Computed values

When Zr$_3$HfO$_8$ (space group Pm) is calculated with PBEsol, the minimum first-shell coordination distance d$_{min}$ of Zr is 2.050 Å and the distance from zirconium to the furthest atom in its first coordination sphere is 2.235 Å.

We ran PBE+D3(BJ) on ZrHfSe$_2$Te$_2$ (space group Pm) and found that its minimum first-shell coordination distance d$_{min}$ of Zr is 2.678 Å and its distance from zirconium to the furthest atom in its first coordination sphere is 2.899 Å.

We ran PBEsol on Ni$_2$PdZrSi$_4$ (space group Pm) and found that its minimum first-shell coordination distance d$_{min}$ of Zr is 2.660 Å and its distance from zirconium to the furthest atom in its first coordination sphere is 3.314 Å.

We ran PBE on WZr$_3$Ge$_3$Si$_5$ (space group P2) and found that its minimum first-shell coordination distance d$_{min}$ of Zr is 2.682 Å and its distance from zirconium to the furthest atom in its first coordination sphere is 3.393 Å.

We ran PBEsol on ZrGe$_3$Si$_2$N$_8$ (space group C2) and found that its minimum first-shell coordination distance d$_{min}$ of Zr is 2.021 Å and its distance from zirconium to the furthest atom in its first coordination sphere is 2.048 Å.

We ran PBEsol on ZrTi3Si3Ge (space group Pm) and found that its minimum first-shell coordination distance d$_{min}$ of Zr is 2.617 Å and its distance from zirconium to the furthest atom in its first coordination sphere is 2.920 Å.

We ran PBE+D3(BJ) on Pt$_3$ZrSe$_8$ (space group P2/m) and found that its minimum first-shell coordination distance d$_{min}$ of Zr is 2.686 Å and its distance from zirconium to the furthest atom in its first coordination sphere is 2.694 Å.

When Ti$_7$ZrN$_8$ (space group C2/m) is calculated with PBEsol, the minimum first-shell coordination distance d$_{min}$ of Zr is 2.184 Å and the distance from zirconium to the furthest atom in its first coordination sphere is 2.188 Å.

We ran PBE on TiZr$_2$Pb$_3$O$_9$ (space group Cm) and found that its minimum first-shell coordination distance d$_{min}$ of Zr is 2.022 Å and its distance from zirconium to the furthest atom in its first coordination sphere is 2.265 Å.

When TiHfZr$_2$O$_8$ (space group P1) ((100) in-plane biaxial strain of +1%) is calculated with LDA (remark: doubtful), the minimum first-shell coordination distance d$_{min}$ of Zr is 2.039 Å.

When PZT 50/50 (space group I4mm) (-2.4% (001) biaxial strain, out-of-plane dimension fixed) is calculated with r²SCAN (remark: doubtful), the minimum first-shell coordination distance d$_{min}$ of Zr is 1.945 Å and the distance from zirconium to the furthest atom in its first coordination sphere is 2.374 Å.

We ran PBEsol on HfZrO4 (space group Pc) and found that its minimum first-shell coordination distance d$_{min}$ of Zr is 2.031 Å and its distance from zirconium to the furthest atom in its first coordination sphere is 2.246 Å.

We ran PBEsol on V$_3$ZrO$_8$ (space group C2/m) and found that its minimum first-shell coordination distance d$_{min}$ of Zr is 2.063 Å and its distance from zirconium to the furthest atom in its first coordination sphere is 2.076 Å.

We ran PBE on Ti$_3$ZrO$_8$ (space group C222) (under +3.6% shear between [100] and [010]) and found that its minimum first-shell coordination distance d$_{min}$ of Zr is 2.060 Å and its distance from zirconium to the furthest atom in its first coordination sphere is 2.127 Å.

We ran PBEsol on monoclinic zirconia and found that its minimum first-shell coordination distance d$_{min}$ of Zr is 2.050 Å and its distance from zirconium to the furthest atom in its first coordination sphere is 2.251 Å.

When HfZrCoP (space group P21/m) is calculated with PBE, the minimum first-shell coordination distance d$_{min}$ of Zr is 2.643 Å and the distance from zirconium to the furthest atom in its first coordination sphere is 2.859 Å.

When ZrHf$_2$S$_2$Se$_4$ (space group Cm) is calculated with r2SCAN+D3(BJ), the minimum first-shell coordination distance d$_{min}$ of Zr is 2.555 Å and the distance from zirconium to the furthest atom in its first coordination sphere is 2.704 Å.

When Hf3ZrS5Se3 (space group Cm) is calculated with r2SCAN+D3(BJ), the minimum first-shell coordination distance d$_{min}$ of Zr is 2.555 Å and the distance from zirconium to the furthest atom in its first coordination sphere is 2.686 Å.